Computed values

Crystal  Symmetry  Theory  ω_p [eV]  rms Fermi velocity ⟨v_F²⟩^(1/2) [×10⁵ m/s]  Electrical resistivity times electron MFP [×10⁻¹⁶ Ω m²]  Lowest Drude plasma frequency [eV]  ħω_p (max) [eV]  ρ_0λ along the best axis [×10⁻¹⁶ Ω m²]
tetragonal Pt2Sc5As  I4/mcm, no. 140  r2SCAN  1.82  1.93  33.0  1.63  2.15  24.6
tetragonal Rh2ThSi2  I4/mmm, no. 139  r2SCAN  4.14  4.51  14.2  3.58  5.07  10.6